First-principles data

PBEsol+U run on ErZrCo₂ [Fm3̄m], +3% (110) biaxial strain (remark: doubtful: the cells may be in different spin or electronic states, so their differences needn't come from the stated change) finished: density of states within about 0.2 eV of the Fermi energy = 0.733 states/eV per atom, average Fermi velocity = 3.683 10⁵ m/s, spin polarisation of the electronic states near the Fermi level = 3.59 %, largest local spin magnetic moment μ_spin = 2.921 μ_B
LDA run on S [I4/mmm] finished: density of states within about 0.2 eV of the Fermi energy = 0.300 states/eV per atom, average Fermi velocity = 9.413 10⁵ m/s
LDA run on HfCu₂ [I4/mmm], same cell size and shape as HfAu₂ finished: density of states within about 0.2 eV of the Fermi energy = 0.615 states/eV per atom, average Fermi velocity = 2.731 10⁵ m/s
LDA run on TiMoS2Te2 [P-6m2], +2.25% biaxial strain in the (0001) plane, other dimensions held (remark: doubtful: the smearing may have much effect on the result) finished: density of states within about 0.2 eV of the Fermi energy = 0.651 states/eV per atom, largest local spin magnetic moment μ_spin = 0.000 μ_B
PBEsol run on Nb₃TaVN₅ [Cm], +1% (001) biaxial strain (remark: doubtful: the average over energy may be far from the value at the Fermi level itself, and can even change the other way) finished: density of states within about 0.2 eV of the Fermi energy = 0.141 states/eV per atom
WC run on Ni₃AlGa₂ [P4/mmm], pressurized to 2.5 GPa finished: density of states within about 0.2 eV of the Fermi energy = 0.429 states/eV per atom
TASK run on ScHfCoNi [F-43m], +1.12% shear strain between [001] and [110] finished: density of states within about 0.2 eV of the Fermi energy = 0.714 states/eV per atom, average Fermi velocity = 4.750 10⁵ m/s
LDA (VWN) run on HfSeTe [P3m1] finished: density of states within about 0.2 eV of the Fermi energy = 0.206 states/eV per atom, average Fermi velocity = 3.514 10⁵ m/s
r²SCAN run on CuNi3Au3In3 [P3m1] finished: density of states within about 0.2 eV of the Fermi energy = 0.433 states/eV per atom
PBEsol+SOC run on CoPd4Zn [P4/mmm] finished: density of states within about 0.2 eV of the Fermi energy = 0.789 states/eV per atom, largest local spin magnetic moment μ_spin = 2.026 μ_B, magnitude of the largest atomic orbital magnetic moment = 0.104 μ_B
PBEsol run on Nb₄Co₃ [P6/mmm] finished: density of states within about 0.2 eV of the Fermi energy = 0.964 states/eV per atom, G_H = 114.8 GPa, polycrystalline Young's modulus (Hill) = 294.6 GPa, elastic tensor component C11 = 415.5 GPa, elastic tensor component C12 = 136.2 GPa, elastic tensor component C13 = 124.4 GPa
PBEsol run on UAsTe [P4/nmm] finished: density of states within about 0.2 eV of the Fermi energy = 2.578 states/eV per atom, spin polarisation of the electronic states near the Fermi level = 87.73 %, G_H = 39.16 GPa, polycrystalline Young's modulus (Hill) = 101.7 GPa, elastic tensor component C11 = 130.3 GPa, elastic tensor component C12 = 72.31 GPa
PBEsol+SOC run on L10 FeNi [P4/mmm] finished: density of states within about 0.2 eV of the Fermi energy = 0.645 states/eV per atom, largest local spin magnetic moment μ_spin = 2.557 μ_B, magnitude of the largest atomic orbital magnetic moment = 0.052 μ_B; vs lab value: Fe0.5Ni0.5 (alloy, Fm-3m): ordered moment 2.54 μB (single crystal, for Fe, 300 K, disordered, neutron scattering)
SOGGA run on Sc₄BiS₃ [I4/mmm] finished: density of states within about 0.2 eV of the Fermi energy = 0.495 states/eV per atom
GW (G₀W₀@PBE) run on TiSi [Cmmm], +0.5% [001] uniaxial strain finished: density of states within about 0.2 eV of the Fermi energy = 0.528 states/eV per atom, average Fermi velocity = 4.700 10⁵ m/s
r²SCAN+rVV10 run on MnCo₄Al₂Cd [Pmmm], same cell size and shape as MnCo₄Al₂In finished: density of states within about 0.2 eV of the Fermi energy = 0.535 states/eV per atom, spin polarisation of the electronic states near the Fermi level = 3.90 %, largest local spin magnetic moment μ_spin = 3.138 μ_B
WC run on Nb [Im-3m] finished: density of states within about 0.2 eV of the Fermi energy = 1.526 states/eV per atom, average Fermi velocity = 5.622 10⁵ m/s
HSE06 run on TaW₅Mo [Fmm2], -3% (001) biaxial strain finished: density of states within about 0.2 eV of the Fermi energy = 0.312 states/eV per atom, elastic strain energy = 48.91 meV atom⁻¹, average of the two in-plane principal stresses (tension taken as positive) = -17.54 GPa
r²SCAN+rVV10 run on Ni₃Fe [I4/mmm] (remark: doubtful: the average over energy may be far from the value at the Fermi level itself, and can even change the other way) finished: density of states within about 0.2 eV of the Fermi energy = 0.856 states/eV per atom
PBEsol run on Sc3As2Se [P-3m1], +0.5% uniaxial strain along [11-20] finished: density of states within about 0.2 eV of the Fermi energy = 0.285 states/eV per atom, elastic strain energy = 0.168 meV atom⁻¹, axial stress under uniaxial loading (tensile positive) = 0.647 GPa
vdW-DF-C09 run on Mo₃Ru₂Ni [P6̄m2] finished: density of states within about 0.2 eV of the Fermi energy = 0.877 states/eV per atom
TM run on Cs₂RbNbOF₅ [I4mm], +2% (100) biaxial strain finished: density of states within about 0.2 eV of the Fermi energy = 0.550 states/eV per atom
optB88-vdW run on cubic perovskite SrNbO₃ finished: density of states within about 0.2 eV of the Fermi energy = 0.246 states/eV per atom
r²SCAN run on Be₄OsGe [F4̄3m], same cell size and shape as Be₄FeGe finished: density of states within about 0.2 eV of the Fermi energy = 0.116 states/eV per atom, G_H = 113.7 GPa, polycrystalline Young's modulus (Hill) = 300.2 GPa, elastic tensor component C11 = 543.0 GPa, elastic tensor component C44 = 76.81 GPa, Poisson's ratio ν_H in the Hill approximation = 0.320
SG4 run on D019 V3Sn [P63/mmc], -0.5% biaxial strain in the (0001) plane finished: density of states within about 0.2 eV of the Fermi energy = 1.359 states/eV per atom, elastic strain energy = 0.774 meV atom⁻¹, average of the two in-plane principal stresses (tension taken as positive) = -1.469 GPa
r²SCAN+rVV10 run on ordered Ge₀.₅Si₀.₅C [R3m] finished: density of states within about 0.2 eV of the Fermi energy = 0.161 states/eV per atom
HSE06 run on HfZn3Ga3 [R-3m] finished: density of states within about 0.2 eV of the Fermi energy = 0.219 states/eV per atom, G_H = 49.71 GPa, polycrystalline Young's modulus (Hill) = 123.9 GPa, elastic tensor component C11 = 177.0 GPa, elastic tensor component C12 = 53.64 GPa, elastic tensor component C13 = 31.43 GPa
PBEsol run on Pt₇In₃ [C2/m], pressurized to 5 GPa finished: density of states within about 0.2 eV of the Fermi energy = 0.534 states/eV per atom
r²SCAN run on Co2PtNi2Al5 [P4mm] finished: density of states within about 0.2 eV of the Fermi energy = 0.461 states/eV per atom
LDA run on Zr₂IrRu₃ [R3̄m], +1.5% (0001) biaxial strain, out-of-plane dimension fixed (remark: doubtful: the average over energy may be far from the value at the Fermi level itself, and can even change the other way) finished: density of states within about 0.2 eV of the Fermi energy = 1.183 states/eV per atom
r²SCAN+SOC run on Ag₉Cu [Pmmm] (remark: doubtful: the k-mesh, or the interpolation on it, may be too coarse) finished: density of states within about 0.2 eV of the Fermi energy = 0.242 states/eV per atom
optB88-vdW run on Ca₂PdAu₃In₂ [P3m1] finished: density of states within about 0.2 eV of the Fermi energy = 0.477 states/eV per atom